Task: estimate the LDA result for a two-dimensional (2D) nanosheet of CuClI [No. 12] (2 ML).
Answer: density of states within about 0.2 eV of the Fermi level 0.624 states/eV per atom